Calculated properties

Within HSE06, InSe3 (P1) is found to have an ε<sub>∞</sub> of 7.36, a refractive index n of 2.71, a birefringence magnitude of 0.379, a reflectance in the transparent region below the gap of 0.213 and an electronic polarisability of 18.8 Å³ per formula unit.